DFT results

When scission of surface-bound Al(C2H5)Cl2 into surface-bound AlCl2 and C2H5 on the Al/Ni termination of NiAl(110) is calculated with rev-vdW-DF2, the breaking Al-C bond distance at the TS is 2.89 Å, the magnitude of the TS imaginary frequency with the slab atoms held fixed is 70 cm-1, the Bader charge on the adsorbate in the transition state (net) is -0.28 e and the zero-point energy correction to the forward activation energy is -0.02 eV.
We ran rev-vdW-DF2 on the reaction Al(acac)(CH3)2* → Al(acac)(CH3)* + CH3* on Al-terminated θ-CuAl2(001) (acac: acetylacetonate) and found that its breaking Al-C bond distance at the TS is 2.72 Å, its magnitude of the TS imaginary frequency with the slab atoms held fixed is 102 cm-1, its Bader charge on the adsorbate in the transition state (net) is -2.19 e and its zero-point energy correction to the forward activation energy is -0.01 eV.
We ran rev-vdW-DF2 on scission of surface-bound Al(CH3)2Cl2 into surface-bound Al(CH3)Cl2 and CH3 on the Al/Rh termination of RhAl(110) and found that its breaking Al-C bond distance at the TS is 3.10 Å, its magnitude of the TS imaginary frequency with the slab atoms held fixed is 122 cm-1, its Bader charge on the adsorbate in the transition state (net) is -0.61 e and its zero-point energy correction to the forward activation energy is -0.01 eV.
We ran rev-vdW-DF2 on the reaction Al(CH3CH(CH2)CH3)* + H* → Al* + CH3CH(CH3)CH3* on Al-terminated Al3Ta(110) and found that its breaking Al-C bond distance at the TS is 2.24 Å, its transition-state C–H distance for the bond being formed is 1.50 Å, its magnitude of the TS imaginary frequency with the slab atoms held fixed is 1300 cm-1 and its zero-point energy correction to the forward activation energy is -0.01 eV.